compound	system	functional	remark	oxygen-17 quadrupole coupling constant (QCC) [MHz]	EFG asymmetry (V$_{xx}$ − V$_{yy}$)/V$_{zz}$
alpha-aluminum oxide	interstitial ruthenium atom ($\mathrm{Ru_{i}}$), charge -1, spin 1/2, about C1 symmetry, nucleus: O with 3 Al at 1.86 to 2.01 Å and 1 Ru at 2.01 Å, 2.01 Å from the atom with the most spin	hybrid DFT (HSE06)	this charge is never the stable one; the sign means little, as η is near 1	-3.69	0.97